Simulation summary

| compound | symmetry | functional | remark | net magnetic moment [μB per atom] |
|---|---|---|---|---|
| Li$_4$SiB | R$\bar{3}$m, No. 166 | DFT-PBE | - | 0.00 |
| FeZn$_3$Te$_4$ | P$\bar{4}$m2, No. 115 | DFT (r2SCAN) | - | 0.00 |
| CsFe2O4 | C2 | r²SCAN+U | - | 0.00 |
| VBiPbO$_5$ | C2/m, No. 12 | DFT (r2SCAN) | - | 0.00 |
| Sn$_2$Cs$_4$I$_7$Br$_5$ | Pm, No. 6 | r²SCAN+rVV10 | - | 0.00 |
| P$_2$Te$_3$ | Cm, No. 8 | r²SCAN+D4 | - | 0.00 |
| Ba2NiRuO6 | Fm-3m | r²SCAN+U | - | 0.40 |
| Cs$_2$HfF$_6$ (cesium hexafluorohafnate) | R$\bar{3}$, No. 148 | DFT (LDA) | - | 0.00 |
| FeRbSe$_2$ | I$\bar{4}$m2, No. 119 | r²SCAN+rVV10 | - | 0.00 |
| CdSi$_4$P$_4$Te | P2$_1$/m, No. 11 | r²SCAN+rVV10 | - | 0.00 |
| CoAgNa$_3$O$_4$ | P1, No. 1 | DFT (r2SCAN) | - | 0.00 |
| Al$_4$Bi$_2$O$_9$ | Pbam, No. 55 | DFT (r2SCAN) | - | 0.00 |
| Be$_5$Cu$_4$Mg$_3$ | P1, No. 1 | DFT (r2SCAN) | - | 0.00 |
| PdKIO$_5$ | Imma, No. 74 | r²SCAN+rVV10 | - | 0.00 |
| CaLiOF | P4/nmm, No. 129 | DFT (r2SCAN) | - | 0.00 |
| ThNa$_2$Ge$_2$O$_7$ | C2/c, No. 15 | DFT (r2SCAN) | - | 0.00 |
| FeNbTe2 | P21/c | r²SCAN+rVV10 | the magnetic order is undecided | 0.50 |
| Ti$_2$NaRbO$_5$ | Cm, No. 8 | r²SCAN+rVV10 | - | 0.00 |
| K$_5$I$_4$ | C2/m, No. 12 | r²SCAN+rVV10 | - | 0.00 |
| MoCrCoO$_6$ | P4$_2$nm, No. 102 | r²SCAN+rVV10 | - | 0.00 |
| Al$_2$Mn$_7$ | P4$_2$/mnm, No. 136 | DFT (r2SCAN) | the magnetic order is undecided | 0.00 |
| ZrNbTe2I2 | Imm2 | r²SCAN+rVV10 | - | 0.00 |
| Fe$_2$Li$_3$Si$_2$O$_8$ | P1, No. 1 | r²SCAN+U | - | 0.00 |
| CuNaRb$_2$Cl$_6$ | P$\bar{3}$m1, No. 164 | r²SCAN+rVV10 | - | 0.00 |
| In$_2$AgLiTe$_4$ | P222$_1$, No. 17 | DFT (r2SCAN) | - | 0.00 |
| Nb7Sb | P4/mmm | DFT-PBE | - | 0.00 |
| SnTl$_2$F$_6$ | P$\bar{3}$m1, No. 164 | r²SCAN+rVV10 | - | 0.00 |
| CoScTe | F-43m | r²SCAN+rVV10 | - | 0.00 |
| Cu$_5$Rb$_4$O$_{10}$ | Fmmm, No. 69 | DFT (r2SCAN) | - | 0.05 |
| antifluorite potassium hexachloroplatinate(IV) | - | DFT (r2SCAN) | - | 0.00 |
| AlCo$_7$ | Im$\bar{3}$m, No. 229 | DFT (r2SCAN) | - | 1.61 |
| BP (boron phosphide) | P$\bar{6}$m2, No. 187 | DFT (r2SCAN) | - | 0.00 |